Simulation summary

Task: estimate the GFN1-xTB (tight binding) result for Al4 As3 N1 in Amm2 (ε_biax = +1.5% in the (001) plane, all other strains zero) (remark: doubtful: it relaxed to a cell whose proportions differ from the given one's by over 8%).
Answer: E(ε) − E(0) 3.856 meV atom⁻¹ and ⟨σ∥⟩ (tension positive) 2.138 GPa

Task: estimate the r2SCAN meta-GGA result for ordered Cd0.5Mg0.5S in Pmn21 (uniaxial strain ε = +1.2% along [001]).
Answer: E(ε) − E(0) 0.325 meV atom⁻¹ and uniaxial stress (tension positive) 0.370 GPa

Q: What does DFT (PBEsol) give for rock-salt tin monoselenide (under uniaxial strain of -4.5% in the [111] direction, other dimensions fixed)?
A: The E(ε) − E(0) is 14.75 meV atom⁻¹ and the uniaxial stress (tension positive) is -3.851 GPa.

Q: What does rVV10 give for GeSb2Te4 in R3m (+3% uniaxial strain along [11-20])?
A: The E(ε) − E(0) is 4.476 meV atom⁻¹ and the uniaxial stress (tension positive) is 1.362 GPa.

Task: estimate the EAM (force field) result for γ-CuTi-type TiAg (applied [100]–[001] shear of +3.6%).
Answer: E(ε) − E(0) 3.460 meV atom⁻¹ and σ_shear 1.723 GPa

Q: What does PET-OMat-S (machine-learned potential) give for F8 In1 Pt2 in C2/m (under biaxial strain of +1% in the (010) plane)?
A: The E(ε) − E(0) is 0.867 meV atom⁻¹ and the ⟨σ∥⟩ (tension positive) is 0.847 GPa.

Q: What does r2SCAN meta-GGA give for Br2 I1 Li1 in P63/mmc (uniaxial strain ε = -1% along [1-100])?
A: The E(ε) − E(0) is 0.188 meV atom⁻¹ and the uniaxial stress (tension positive) is -0.193 GPa.

Task: estimate the r2SCAN meta-GGA result for orthorhombic perovskite potassium niobium oxide (ε_biax = +2.4% in the (001) plane, all other strains zero).
Answer: E(ε) − E(0) 16.49 meV atom⁻¹ and ⟨σ∥⟩ (tension positive) 7.905 GPa

Task: estimate the MACE-MPA-0 (machine-learned potential) result for pyrite-type platinum pernitride (uniaxial strain ε = -1.5% along [001]).
Answer: E(ε) − E(0) 3.100 meV atom⁻¹ and uniaxial stress (tension positive) -6.905 GPa

Q: What does DFT (PBEsol) give for BeTe in F-43m (+4.5% shear strain between [110] and [001])?
A: The E(ε) − E(0) is 7.032 meV atom⁻¹ and the σ_shear is 2.275 GPa.

Q: What does r2SCAN-L give for ordered Sr0.5Ca0.5O2 in C2 (under biaxial strain of -1.5% in the (001) plane)?
A: The E(ε) − E(0) is 3.362 meV atom⁻¹ and the ⟨σ∥⟩ (tension positive) is -2.310 GPa.

Task: estimate the SG4 result for Ca1 I6 Rb1 Sb1 in P312 (under biaxial strain of +0.75% in the (0001) plane).
Answer: E(ε) − E(0) 0.241 meV atom⁻¹ and ⟨σ∥⟩ (tension positive) 0.107 GPa